DFT results

GGA-PBEsol predicts that BaSr2Nb3O9 (space group P-3m1) has a DOS near EF (about ±0.4 eV) of 0.238 states/eV per atom.
GGA-PBE gives hexagonal Cd₅Cu₂ (space group P6₃/mmc) (uniaxial strain ε = +1.5% along [0001]) a DOS near EF (about ±0.4 eV) of 0.261 states/eV per atom.
LAK predicts that orthorhombic TiThB₄ (space group Cmmm) (in the unit cell of ThVB₄) has a DOS near EF (about ±0.4 eV) of 0.281 states/eV per atom.
revTPSS gives hexagonal SnFe₂Si (space group P6̄m2) a DOS near EF (about ±0.4 eV) of 0.768 states/eV per atom, a spin polarization near EF of -39.84 % and a largest local magnetic moment (spin contribution) of 1.513 μB.
GGA-PBEsol predicts that monoclinic Mo₃WO₈ (space group P2/m) has a DOS near EF (about ±0.4 eV) of 0.355 states/eV per atom.
r²SCAN predicts that orthorhombic MoNb₃O₈ (space group Cmmm) (ε_biax = -1% in the (100) plane) has a DOS near EF (about ±0.4 eV) of 0.267 states/eV per atom, a spin polarization near EF of -29.11 %, a largest local magnetic moment (spin contribution) of 1.964 μB, a strain energy of 4.997 meV atom⁻¹ and a half-trace of the in-plane stress tensor (compression negative) of -6.226 GPa.
r²SCAN gives monoclinic Nb₅TaAs₃P₃ (space group Cm) (+2.4% [010]/[001] shear strain) a DOS near EF (about ±0.4 eV) of 0.242 states/eV per atom, a strain energy of 5.366 meV atom⁻¹ and a shear stress τ of 4.291 GPa.
GGA-PBE predicts that orthorhombic Al₇CoTa₄ (space group Imm2) has a DOS near EF (about ±0.4 eV) of 0.531 states/eV per atom, a spin polarization near EF of -0.30 % and a largest local magnetic moment (spin contribution) of 0.540 μB.
TPSS predicts that monoclinic FeCo (space group C2/m) has a DOS near EF (about ±0.4 eV) of 0.718 states/eV per atom, a spin polarization near EF of -55.42 % and a largest local magnetic moment (spin contribution) of 2.687 μB. Measurements on Fe0.5Co0.5 (alloy) find an ordered moment of 2.9 μB (for Fe, neutron diffraction).
r²SCAN gives orthorhombic Zr₃HfSi₈ (space group Amm2) a DOS near EF (about ±0.4 eV) of 0.223 states/eV per atom.
PW91 predicts that FeNiSn2 (space group P6/mmm) has a DOS near EF (about ±0.4 eV) of 0.669 states/eV per atom, a spin polarization near EF of -13.07 % and a largest local magnetic moment (spin contribution) of 2.026 μB.
GGA-PBEsol predicts that monoclinic Co₃TaNb₂ (space group Cm) has a DOS near EF (about ±0.4 eV) of 1.028 states/eV per atom.
PBE+D3(BJ) predicts that trigonal NbSSe (space group P3m1) ((0001) biaxial strain, ε∥ = +2.4%, ε⊥ = 0) (remark: doubtful) has a DOS near EF (about ±0.4 eV) of 0.724 states/eV per atom.
DFT-LDA gives MnB4 (space group Immm) (spins ferromagnetic) a DOS near EF (about ±0.4 eV) of 0.223 states/eV per atom, a spin polarization near EF of 1.57 % and a largest local magnetic moment (spin contribution) of 0.470 μB.
vdW-DF-cx gives TaMo3Se5Te3 (space group Pm) (remark: doubtful: the average over energy may be far from the value at the Fermi level itself, and can even change the other way) a DOS near EF (about ±0.4 eV) of 0.314 states/eV per atom.
GGA-PBEsol predicts that trigonal MoZrN₂ (space group P3m1) (+1.12% [0001]/[11̄00] shear strain) has a DOS near EF (about ±0.4 eV) of 0.405 states/eV per atom, a strain energy of 0.972 meV atom⁻¹ and a shear stress τ of 2.515 GPa.
DFT-LDA gives orthorhombic Nb₂TaN₃ (space group Pmn2₁) (ε_biax = +1.6% in the (001) plane) a DOS near EF (about ±0.4 eV) of 0.105 states/eV per atom.
DFT-LDA predicts that rhombohedral Ga₇Cs (space group R3̄m) (uniaxial strain ε = +1% along [0001]) has a DOS near EF (about ±0.4 eV) of 0.199 states/eV per atom, a strain energy of 0.613 meV atom⁻¹ and a σ (uniaxial, tension positive) of 0.880 GPa.
PBE+D3(BJ) gives ScB2As3 (space group P-6m2) a DOS near EF (about ±0.4 eV) of 0.436 states/eV per atom.
SCAN predicts that epsilon-Sn₂Au (ε_biax = +1.5% in the (001) plane) has a DOS near EF (about ±0.4 eV) of 0.358 states/eV per atom.
WC predicts that filled skutterudite Fe₄LaP₁₂ (remark: doubtful) has a DOS near EF (about ±0.4 eV) of 0.292 states/eV per atom.
GFN1-xTB (tight binding) predicts that TaWMo2Se8 (space group Cm) has a DOS near EF (about ±0.4 eV) of 0.305 states/eV per atom.
GGA-PBEsol predicts that monoclinic Mo₅NbN₆ (space group C2/m) (uniaxial strain ε = +1.5% along [001]) has a DOS near EF (about ±0.4 eV) of 0.444 states/eV per atom, a strain energy of 4.416 meV atom⁻¹ and a σ (uniaxial, tension positive) of 9.460 GPa.
GGA-PBE predicts that rhombohedral Rh₃Te₈ (space group R3̄) (uniaxial strain ε = -0.75% along [11̄00]) has a DOS near EF (about ±0.4 eV) of 0.338 states/eV per atom.